{"formula": "SrPd4Si", "sg": "Pmma, orthorhombic", "xc": "r2SCAN", "lattice constant a [Å]": 7.870, "b-axis length [Å]": 3.840, "unit-cell edge length c [Å]": 7.152}
{"formula": "La2InGe2", "sg": "P4/mbm, tetragonal", "case": "Ga atom occupying an In lattice site, 1-in-6 replacement", "xc": "r2SCAN", "lattice constant a [Å]": 7.684, "unit-cell edge length c [Å]": 4.455, "average of the 4 shortest interatomic distances from the doping site [Å]": 3.064, "per-atom volume change ΔV/V_0 [%]": -0.678}
{"formula": "HfZr4CN4", "sg": "I4mm, tetragonal", "case": "Nb atom occupying a Zr lattice site (site 3 of 4), 1-in-20 replacement", "xc": "r2SCAN", "lattice constant a [Å]": 3.247, "unit-cell edge length c [Å]": 22.98, "average of the 6 shortest interatomic distances from the doping site [Å]": 2.302, "per-atom volume change ΔV/V_0 [%]": -0.452}
{"formula": "Y2Pd2Cu3", "sg": "C2/m, monoclinic", "xc": "r2SCAN", "lattice constant a [Å]": 9.594, "b-axis length [Å]": 4.281, "unit-cell edge length c [Å]": 6.390, "density [g/cm³]": 7.855, "average distance from each atom to its closest neighbor [Å]": 2.648, "β (conventional cell) [°]": 110.5}
{"formula": "LuH2O2Cl", "sg": "Pnma", "case": "Br substituting for Cl, 1 in 8", "xc": "HSE06", "lattice constant a [Å]": 12.91, "b-axis length [Å]": 3.523, "unit-cell edge length c [Å]": 6.250, "average of the 3 shortest interatomic distances from the doping site [Å]": 2.552, "per-atom volume change ΔV/V_0 [%]": 1.281}
{"formula": "Hf4Co7Ge6", "sg": "Im-3m, cubic", "case": "Nb atom occupying a Hf lattice site, 1-in-8 replacement", "xc": "r2SCAN", "remark": "doubtful: the cells may be in different spin or electronic states, so their differences needn't come from the stated change", "lattice constant a [Å]": 7.820, "average of the 12 shortest interatomic distances from the doping site [Å]": 2.766, "per-atom volume change ΔV/V_0 [%]": 1.593}
{"formula": "K5PdO2I", "sg": "P4/mmm, tetragonal", "case": "Ba atom occupying a K lattice site (14-fold site), 1-in-20 replacement", "xc": "r2SCAN", "lattice constant a [Å]": 5.330, "unit-cell edge length c [Å]": 9.208, "average of the 2 shortest interatomic distances from the doping site [Å]": 2.437, "per-atom volume change ΔV/V_0 [%]": 0.801}
{"formula": "tiemannite (HgSe)", "case": "P atom occupying a Se lattice site, 1-in-27 replacement", "xc": "r2SCAN", "lattice constant a [Å]": 6.170, "average of the 4 shortest interatomic distances from the doping site [Å]": 2.457, "per-atom volume change ΔV/V_0 [%]": -0.716}
{"formula": "NbIr3", "sg": "Pm-3m", "case": "Mg substituting for Ir, 8.33% Mg", "xc": "r2SCAN", "lattice constant a [Å]": 3.914, "average of the 12 shortest interatomic distances from the doping site [Å]": 2.799, "per-atom volume change ΔV/V_0 [%]": 1.093}
{"formula": "Cs5AgO2Te", "sg": "P4/mmm, tetragonal", "xc": "r2SCAN", "lattice constant a [Å]": 5.970, "unit-cell edge length c [Å]": 9.906}
{"formula": "Mg7Y3Ru", "sg": "P63/mmc, hexagonal", "xc": "r2SCAN", "lattice constant a [Å]": 10.20, "unit-cell edge length c [Å]": 6.057}
{"formula": "ordered Cd0.75Zn0.25Se", "sg": "Pmm2, orthorhombic", "case": "Mg atom occupying a Zn lattice site, 1-in-4 replacement", "xc": "r2SCAN", "lattice constant a [Å]": 4.256, "b-axis length [Å]": 8.536, "unit-cell edge length c [Å]": 6.040, "average of the 4 shortest interatomic distances from the doping site [Å]": 2.580, "per-atom volume change ΔV/V_0 [%]": 0.904}
{"formula": "MnGeO3", "sg": "C2/c", "case": "Bi substituting for Ge, 1 in 8", "xc": "r2SCAN", "remark": "not the ground state", "lattice constant a [Å]": 10.14, "b-axis length [Å]": 9.228, "unit-cell edge length c [Å]": 5.336, "average of the 4 shortest interatomic distances from the doping site [Å]": 2.200, "per-atom volume change ΔV/V_0 [%]": 2.503}
{"formula": "GaAl7P3As5", "sg": "Pm", "xc": "r2SCAN", "lattice constant a [Å]": 9.694, "b-axis length [Å]": 3.961, "unit-cell edge length c [Å]": 9.698}
{"formula": "ordered NbAs0.5P0.5", "sg": "P1, triclinic", "xc": "r2SCAN", "lattice constant a [Å]": 3.388, "b-axis length [Å]": 6.272, "unit-cell edge length c [Å]": 6.815}
{"formula": "Ta8Pt", "sg": "I4/mmm, tetragonal", "xc": "r2SCAN", "lattice constant a [Å]": 9.678, "unit-cell edge length c [Å]": 3.383}
{"formula": "K2TeSe3", "sg": "P21/c", "xc": "r2SCAN", "lattice constant a [Å]": 10.26, "b-axis length [Å]": 6.644, "unit-cell edge length c [Å]": 13.24, "β (conventional cell) [°]": 105.1}
{"formula": "delafossite LaCuO2", "case": "Nb atom occupying a Cu lattice site, 1-in-8 replacement", "xc": "r2SCAN", "lattice constant a [Å]": 3.860, "unit-cell edge length c [Å]": 17.03, "average of the 2 shortest interatomic distances from the doping site [Å]": 1.905, "per-atom volume change ΔV/V_0 [%]": 1.248}
{"formula": "Zr2AgIn", "sg": "P4/mmm, tetragonal", "case": "Cu atom occupying an Ag lattice site, 1-in-8 replacement", "xc": "r2SCAN", "lattice constant a [Å]": 3.140, "unit-cell edge length c [Å]": 8.382, "average of the 12 shortest interatomic distances from the doping site [Å]": 3.016, "per-atom volume change ΔV/V_0 [%]": -0.742}
{"formula": "Co5Ge3", "sg": "P63/mcm, hexagonal", "xc": "r2SCAN", "lattice constant a [Å]": 6.873, "unit-cell edge length c [Å]": 4.760}
{"formula": "B48C11As", "sg": "Cm, monoclinic", "xc": "r2SCAN", "lattice constant a [Å]": 10.38, "b-axis length [Å]": 11.25, "unit-cell edge length c [Å]": 8.809}
{"formula": "ordered In0.8Al0.2P0.6Sb0.4", "sg": "I-4m2, tetragonal", "case": "Ti atom occupying an In lattice site (next to 4 P), 1-in-12 replacement", "xc": "HSE06", "lattice constant a [Å]": 4.302, "unit-cell edge length c [Å]": 30.14, "average of the 4 shortest interatomic distances from the doping site [Å]": 2.493, "per-atom volume change ΔV/V_0 [%]": -0.742}
{"formula": "Y2AgAl8", "sg": "Cmmm, orthorhombic", "xc": "r2SCAN", "lattice constant a [Å]": 6.104, "b-axis length [Å]": 6.113, "unit-cell edge length c [Å]": 11.20}
{"formula": "ordered BaCu2Sn0.5Ge1.5", "sg": "C222, orthorhombic", "xc": "r2SCAN", "lattice constant a [Å]": 6.250, "b-axis length [Å]": 6.266, "unit-cell edge length c [Å]": 10.60}